Simulation summary

monoclinic ordered Sn₀.₅Ge₀.₂₅Si₀.₂₅ [Pm, No. 6], neutral tin self-interstitial, relative to the pure elements, supercell of 24 atoms
functional: optPBE-vdW
remark: doubtful: it includes the strain energy of another functional's geometry
formation energy: 2.3 eV

Li2In4Bi2Se3S [C2]
functional: PET-OMAD-S (machine-learned potential)
shear modulus (Hill average): 11.31 GPa
Young's modulus (Hill average): 30.46 GPa
highest zone-centre vibration of the computed cell: 366.4 cm⁻¹
energy of mixing from LiIn2BiSe2 and LiIn2BiS2 in the I-4m2 structure: -0.069 meV/atom
Poisson's ratio (Hill average): 0.347
longitudinal speed of sound in a polycrystal: 2.944 km/s

Ba2Pd6SiP [R-3m]
functional: HSE
density of states within about 0.4 eV of the Fermi level: 0.309 states/eV per atom

Co2ZnAl3 [P4/mmm], (101) surface, 8.2 Å film
functional: r²SCAN
remark: doubtful
work function: 4.2 eV

rhombohedral ScGeSbSe₄ [R3m, No. 160], neutral selenium vacancy defect (next to 3 Sc), relative to the pure elements, supercell of 28 atoms
functional: r²SCAN+rVV10
formation energy: 4.1 eV

tetragonal NdScGe [I4/mmm, No. 139]
functional: SevenNet-0 (machine-learned potential)
formation energy: -0.8 eV per atom

monoclinic MoPAs [C2/m, No. 12], (110)-oriented surface, t_film = 8.9 Å
functional: GGA-PBEsol
work function: 4.8 eV

tetragonal Ni₄AgAl₅ [P4/mmm, No. 123]
functional: PET-OMat-S (machine-learned potential)
volume: 13 Å³ per atom

Y3Ag3Ga8 [C2/m], Lu substituting for Y (17-fold site), 1 in 6
functional: r²SCAN+SOC
remark: doubtful: it includes the strain energy of another functional's geometry
substitution energy: 0.4 eV

rhombohedral CoCu₆ [R-3, No. 148]
functional: HSE12s
magnetic moment: 0.3 μB per atom

monoclinic Ag₄CuAl₃ [P2/m, No. 10], neutral aluminum vacancy defect (next to 8 Ag and 4 Al), 32-atom simulation cell
functional: r²SCAN+D3(BJ)+SOC
density of states within about 0.4 eV of the Fermi level: 0.264 states/eV per atom

cubic V₆RhCu [Pm-3, No. 200], neutral carbon interstitial defect, 32-atom simulation cell
functional: HSE12s
density of states within about 0.4 eV of the Fermi level: 0.744 states/eV per atom

rhombohedral MgZrO₃ [R3c, No. 161]
functional: HSE
onset of strong absorption (10 per μm): 6.696 eV
reflectance at 589 nm: 9.834 %
refractive index at 589 nm: 1.914
extinction coefficient at 589 nm: 0.000
refractive index at 193 nm: 2.511
extinction coefficient at 193 nm: 0.005

trigonal La₃Bi₂Te [P-3m1, No. 164], (11-20)-oriented surface, t_film = 9.2 Å
functional: HSE
calculated band gap: 0.0 eV

Mg3Ga [R-3m], neutral Ga vacancy (site 2 of 2), 32-atom cell
functional: LDA
density of states within about 0.4 eV of the Fermi level: 0.355 states/eV per atom

tetragonal MoGeSi [P4/mmm, No. 123], (110)-oriented surface, t_film = 9.2 Å
functional: GGA-PBEsol
density of states within about 0.2 eV of the Fermi level: 0.526 states/eV per atom